- AlGa2N2As [Imm2, No. 44], (100)-oriented surface, slab thickness = 5.1 Å: DFT (r2SCAN) surface formation energy 1.23 J/m²
- CdPb5Se6 [C2/m, No. 12], (010)-oriented surface, slab thickness = 19.1 Å: MACE-MPA-0 (machine-learned potential) surface formation energy 0.27 J/m²
- AlGa4N2P3 [R3m, No. 160], (11-20)-oriented surface, slab thickness = 5.4 Å: DFT (r2SCAN) surface formation energy 0.78 J/m²
- Ag2CuAl4 [Imm2], (010) surface, 9.6 Å film: hybrid DFT (HSE06) (remark: doubtful: it includes the strain energy of another functional's geometry) surface formation energy 1.00 J/m²
- ZrNi2Cu [I4/mmm], (100) surface, 7.6 Å film: DFT (LDA) (remark: doubtful: it includes the strain energy of another functional's geometry) surface formation energy 2.35 J/m²
- CdAs2 [Pna2_1, No. 33], (100)-oriented surface, slab thickness = 10.3 Å: DFT (LDA) (remark: doubtful: it includes the strain energy of another functional's geometry) surface formation energy 0.43 J/m²
- In2Ir2Sr [P4/nmm, No. 129], (100)-oriented surface, slab thickness = 4.5 Å: hybrid DFT (HSE06) (remark: doubtful: it includes the strain energy of another functional's geometry) surface formation energy 0.73 J/m²
- CuLa3 [Pnma, No. 62], (100)-oriented surface, slab thickness = 10.5 Å: BEEF-vdW (remark: doubtful: it includes the strain energy of another functional's geometry) surface formation energy 0.85 J/m²
- In2AgNaTe4 [I-42m, No. 121], (100)-oriented surface, slab thickness = 9.6 Å: PET-OMat-S (machine-learned potential) surface formation energy 0.43 J/m²
- In2ScYN4 [P2_1/m, No. 11], (010)-oriented surface, slab thickness = 6.6 Å: DFT (PBEsol) surface formation energy 1.97 J/m²
- TiNb2Ru3 [P-3m1], (10-10) surface, 15.2 Å film: hybrid DFT (HSE06) (remark: doubtful: it includes the strain energy of another functional's geometry) surface formation energy 2.34 J/m²
- Ni3PtCo2 [R-3m, No. 166], (0001)-oriented surface, slab thickness = 18.5 Å: DFT (PBEsol) surface formation energy 1.90 J/m²